{"formula": "Ti3Pt3Ge2Si", "sg": "I-4m2", "xc": "HSE06", "theoretical Eg^dir [eV]": 1.862}
{"formula": "TiCu2Al2", "sg": "I4/mmm", "xc": "HSE06", "remark": "without LO-TO splitting", "highest phonon wavenumber at q = 0 (without LO–TO splitting) [cm-1]": 319}
{"formula": "Ta₂VSi₆ (tantalum vanadium silicide)", "sg": "C222, #21", "xc": "HSE06", "DOS near EF (about ±0.2 eV) [states/eV per atom]": 0.286}
{"formula": "HfNi₂Si₂ (hafnium nickel silicide)", "sg": "I4/mmm, #139", "case": "uniaxial [001] strain of +2%, laterally clamped", "xc": "MS-B86bl", "DOS near EF (about ±0.2 eV) [states/eV per atom]": 0.548, "strain energy per atom [meV per atom]": 4.596, "stress along the uniaxial loading direction (positive for tension) [GPa]": 5.349}
{"formula": "Au₂Si (gold silicide)", "sg": "Cmcm, #63", "xc": "HSE06", "atomic volume [Å³ per atom]": 19.5}
{"formula": "CdZnTe₂ (cadmium zinc telluride)", "sg": "R3m, #160", "xc": "vdW-DF2", "atomic volume [Å³ per atom]": 36.8}
{"formula": "HfSeTe", "sg": "P3m1, #156", "case": "uniaxial [112̄0] strain of +3.6%, laterally clamped", "xc": "r2SCAN+D3(BJ)", "wavenumber of the lowest-lying optical phonon at the Brillouin zone centre (negative if imaginary) [cm-1]": 15.11}
{"formula": "TiNb₂Pt intermetallic", "sg": "P4₂/mmc, #131", "xc": "HSE06", "theoretical bandgap [eV]": 0.00}